Computed values

compound  system  theory  remark  thermochemical threshold E_th(0 K) [eV]
Fe(CO)⁺ formation from gas-phase FeF(CO) (e⁻ + FeF(CO) → Fe(CO)⁺ + F + 2e⁻)  -  CCSD(T)//ωB97X-D3(BJ)  not checked against measurements  12.53
gas-phase dissociative ionization e⁻ + EtSH → CH3CHSH + H⁺ + 2 e⁻  parent molecule: ethanethiol  CCSD(T)//ωB97X-D3(BJ)  not checked against measurements  17.57
gas-phase dissociative ionization e⁻ + As(iPr)Cl2 → As(iPr)Cl⁺ + Cl + 2 e⁻  -  r²SCAN-D4//ωB97X-D3(BJ)  not checked against measurements  11.25
dissociative (e,2e) ionization of gas-phase PtBr(CO) to CO⁺ and neutral PtBr  -  B2GP-PLYP-D3(BJ)//ωB97X-D3(BJ)  not checked against measurements  16.71
gas-phase DEA reaction WHF + e⁻ → WF + H⁻  -  B2GP-PLYP-D3(BJ)//ωB97X-D3(BJ)  not checked against measurements  2.56
gas-phase DEA reaction WSF4 + e⁻ → WSF3 + F⁻  -  B2GP-PLYP-D3(BJ)//ωB97X-D3(BJ)  not checked against measurements  2.13
the gas-phase dissociative ionization e⁻ + HNEtMe → NEtMe + H⁺ + 2 e⁻  parent molecule: ethylmethylamine  ωB97M-V//ωB97X-D3(BJ)  -  17.36
the gas-phase ion-pair formation e⁻ + SiH2(NCMe) → SiH2⁻ + MeCN⁺ + e⁻  NCMe: acetonitrile  CCSD(T)//ωB97X-D3(BJ)  not checked against measurements  11.89
gas-phase dissociative electron attachment e⁻ + Si(OMe)3(OiPr) → Si(OMe)3 + OiPr⁻  -  ωB97M-V//ωB97X-D3(BJ)  not checked against measurements  3.74
gas-phase dissociative electron attachment e⁻ + SiCpCl2 → SiCpCl⁻ (rearranged) + Cl  -  PBE0-D3(BJ)//ωB97X-D3(BJ)  not checked against measurements  2.05
the gas-phase dissociative ionization e⁻ + InH3(SMe2) → InH3⁺ (as loosely held pieces) + Me2S + 2 e⁻  -  ωB97M-V//ωB97X-D3(BJ)  not checked against measurements  10.29
dissociative ionization of gaseous AlHCl2 into AlCl2 + H⁺ + 2 e⁻ by electron impact  -  ωB97M-V//ωB97X-D3(BJ)  not checked against measurements  17.07
gas-phase dissociative electron attachment e⁻ + ZnEtBr → ZnEt + Br⁻  -  PBE0-D3(BJ)//ωB97X-D3(BJ)  not checked against measurements  0.78
gas-phase dissociative ionization e⁻ + GeH3Me → GeH3⁺ + CH3 + 2 e⁻  -  r²SCAN-D4//ωB97X-D3(BJ)  not checked against measurements  11.22
gas-phase dissociative ionization e⁻ + Si(OMe)2(OEt) → Si(OMe)2 + OEt⁺ (rearranged) + 2 e⁻  -  B2GP-PLYP-D3(BJ)//ωB97X-D3(BJ)  not checked against measurements  9.12
the gas-phase ion-pair formation e⁻ + Si3H8 → SiH(SiH3)2⁺ + H⁻ + e⁻  -  r²SCAN-D4//ωB97X-D3(BJ)  not checked against measurements  10.37